Computed values

## diamond cubic Si (Fd-3m), Sn on Si's site next to interstitial F, charge 0, spin 1/2, about Cs symmetry, nucleus: Si with 4 Si at 2.33 to 2.36 Å, 5.42 Å from the atom with the most spin, mean of 2 alike
HSE results
remark: this charge is never the stable one; probably depends on the cell's size
local spin population from Voronoi analysis: 0.019 electrons
PAW-sphere s spin population of the atom: 0.004 electrons
site-projected net spin of p character (PAW sphere): 0.006 electrons